r2SCAN+rVV10 gives the anatase polymorph of TiO2 doped substitutionally with 1 Zn (for Ti) and interstitially with 2 H per 8 formula units (stress-free P1 structure, lowest-energy arrangement identified) (remark: not checked against measurements) a length of the shortest cell axis of 3.767 angstrom, a second-longest lattice constant of 3.768 angstrom, a largest of the lattice constants a, b and c of 9.667 angstrom, a Vf.u. of 34.30 Å^3 and a maximum atomic displacement from ideal positions of 0.59 angstrom. LAK on r2SCAN geometries predicts that an O atom (bonded to 4 In; 3.26 Å from the defect) at an O vacancy (charge +2; the missing O was bonded to 2 In, 1 Ga and 1 Zn; nearest metals In at 2.3 Å, In at 2.3 Å, Zn at 2.5 Å, Ga at 2.9 Å and In at 3.3 Å) in amorphous phase of In-Ga-Zn-O with 5:1:3 cation stoichiometry (remark: such values missed their lab check; a learned potential made the glass; the structure isn't a minimum in HSE06; includes a lasting rearrangement of the glass) has a ¹⁷O quadrupolar coupling constant C_Q of -2.69 MHz. transition-state theory on r2SCAN+rVV10 gives the reaction O-H* + MoCl5 → O-MoCl4* + HCl at a full inhibitor layer of (tert-butyl)(dimethylamino)dimethylsilane (bound by SiMe2(tBu)(NMe2) + H* → SiC6H15* + C2H7N; 2.1 per nm²), less one molecule per cell, on non-crystalline SiO2 with 4.1 surface OH groups per square nanometer (A = 1.45 nm², P = 10 Pa) (remark: not checked against measurements; one patch of a glass that a learned potential made; the slab has a lower form; with estimated vibrations) an Arrhenius activation energy for reaction from the adsorbed state (400 °C) of 0.90 eV, a log10 of the pre-exponential factor for the reaction from the adsorbed state in s⁻¹ at 400 °C of 13.2, a decadic logarithm of the rate coefficient in s⁻¹ for reaction out of the adsorbed state at 400 °C of 6.4, a log10(k_rev/s⁻¹) at 400 °C of 6.9, an Ea for desorption of the gaseous product (Arrhenius, 400 °C) of 0.48 eV and a log₁₀ of the Arrhenius prefactor for desorption of the gaseous reaction product, in s⁻¹, at 400 °C of 14.3. one-shot HSE06 on r2SCAN+rVV10 orbitals and geometries predicts that a Pca2_1 HfO2 (111) slab in vacuum (3 cation layers) (top and bottom surfaces each with 4 adsorbed H2O per 45 Å² cell, polar direction c) (remark: not checked against measurements; some molecules are loosely bound and turn easily; sensitive to the arrangement of H; the k-mesh can miss a band edge) has an electron affinity (EA) based on the bulk conduction band edge, on the face with positive polarisation charge of 0.04 eV and a χ (bulk CBM, P⁻ surface) of 2.50 eV. transition-state theory on optB88-vdW//r2SCAN+rVV10 predicts that the reaction C5H7O2* + H2O → Hacac + OH* at a full inhibitor layer of acetylacetone (enol) (bound by Hacac → C5H7O2* + ½ H2; 3.4 per nm²) on TiN(100) (clean surface) (A = 1.78 nm², P = 10 Pa) (remark: r2SCAN+rVV10 missed its lab check on layers' densities and losses; no saddle was found) has a common logarithm of the net per-site reaction rate in s⁻¹ at 150 °C, competition from other reactions ignored of -3.6, a common logarithm of the net per-site reaction rate in s⁻¹ at 250 °C, competition from other reactions ignored of -1.4, a common logarithm of the net per-site reaction rate in s⁻¹ at 350 °C, competition from other reactions ignored of 0.0 and a common logarithm of the net per-site reaction rate in s⁻¹ at 450 °C, competition from other reactions ignored of 1.0. HSE06 + one-dimensional multiphonon theory gives the (V_Si–Li_i) defect complex in Si (spin state with total moment 3 μB for defect charge 0 and 2 μB for defect charge -1) (remark: the spin is unsure; the carrier changes its orbital on the way; from an extrapolated curve; such values missed their lab check badly, and real capture can be far faster) a direct multiphonon electron capture cross-section at 300 K, charge state 0 of 1.8e-16 cm², a direct multiphonon electron capture cross-section at 150 K, charge state 0 of 4.5e-17 cm², a direct multiphonon electron capture cross-section at 450 K, charge state 0 of 3.2e-16 cm², a Cn (300 K, direct multiphonon capture, defect charge q = 0 before capture) of 3.8e-09 cm³/s and an apparent activation energy for thermally activated electron capture, from σn(T) near 300 K, capture at charge 0 of 0.04 eV. HSE06 hybrid DFT predicts that wurtzite GaN alloyed with Zn and Sn at 12.5% and 12.5% of the cation sites, respectively (stress-free, Ga36Zn6Sn6N48 SQS supercell, one configuration) (remark: the same calculation in r2SCAN+rVV10 missed its lab check) has an optical dielectric constant normal to the c-axis of 5.42 and an extraordinary component of the high-frequency dielectric tensor, E ∥ c of 5.61. HSE06 + Boltzmann transport with a constant mean free path gives LaTiGe3 (space group P6_3/mmc) (crystal structure from r2SCAN) (remark: the same calculation in r2SCAN missed its lab check; a component's sign depends on the scattering that is assumed) an ordinary Hall coefficient R0 at 295 K in a weak field parallel to a (negative for electron-like carriers) of -3.26 ×10⁻¹⁰ m³/C, a RH (ordinary, B → 0, B ∥ c, T = 295 K, negative if electron-like) of -12.2 ×10⁻¹⁰ m³/C and an ordinary Hall coefficient R0 in the weak-field limit at 295 K, averaged over directions (negative for electron-like carriers) of -6.22 ×10⁻¹⁰ m³/C. r2SCAN+rVV10 gives polar orthorhombic (Pca21) Hf0.5Zr0.5O2 with Er on 18.8% of the cation sites and compensating vacancies on 4.69% of the O sites (stress-free, one quasi-random Hf13Zr13Er6O61 cell) (remark: the polar phase is strongly distorted; a more distorted form of the stress-free polar phase is lower) an average Z*_Born(Er) of 3.90 e, an average Z*_Born(Hf) of 5.12 e, an average Z*_Born(Zr) of 5.26 e and an average Z*_Born(O) of -2.60 e. collision theory for hard spheres 5 Å across predicts that the gas-phase insertion pathway from BBr3 + SiH2 to BBr2SiH2Br (remark: not checked against measurements; no saddle was found, and the real rate may be far lower; may be far slower at low pressure) has a base-10 logarithm of an upper limit to the limiting high-pressure rate constant k∞ in cm³ molecule⁻¹ s⁻¹ at 100 °C of -9.4, a base-10 logarithm of an upper limit to the limiting high-pressure rate constant k∞ in cm³ molecule⁻¹ s⁻¹ at 200 °C of -9.3, a base-10 logarithm of an upper limit to the limiting high-pressure rate constant k∞ in cm³ molecule⁻¹ s⁻¹ at 300 °C of -9.3 and a base-10 logarithm of an upper limit to the limiting high-pressure rate constant k∞ in cm³ molecule⁻¹ s⁻¹ at 400 °C of -9.2. r2SCAN on r2SCAN+rVV10 geometries gives an O atom (in O2; bonded to O) of reacted O3 (split into O2 (on Si) and H2NO (with NH2 from the slab, with no bond to the surface)) on β-Si3N4(0001) surface with 6.0 NH2 and 6.0 NH groups per nm² (adsorbate coverage of 0.67 per nm²) (remark: other products may be lower; less sure, as electrons probably drifted into a level that the hole pulls down) a Q_Bader of O (final state, incl. core-hole charge) of -0.15 e and a Bader electron gain ΔN of the adsorbate in response to core ionization (overestimates the transferred charge) of 0.53. r2SCAN meta-GGA predicts that Cu_Co substitution at the Σ11 (113)[1-10] STGB in CaF2-type CoSi2 (boundary loaded with 1.07 solute atoms per nm²) (remark: not checked against measurements; the solute's site lies off the boundary plane) has a lowest segregation energy relative to the same kind of site in bulk CoSi2 (negative if bound) of -0.01 eV.